Computed values

| Formula | Space group | System | Method | Result |
|---|---|---|---|---|
| monoclinic Au2Sr2Ge3 | P2_1/m, no. 11 | Zn_Ge (9-fold site), 1/12 substitution | HSE | density of states within about 0.4 eV of the Fermi level 0.271 states/eV per atom |
| tetragonal Ga2TiZr2 | P4/mbm, no. 127 | (101) face, 8.3 Å thick film | GGA-PBEsol | density of states within about 0.2 eV of the Fermi level 1.169 states/eV per atom; spin polarisation near the Fermi level -5.20 %; largest spin moment on one atom 0.538 μB |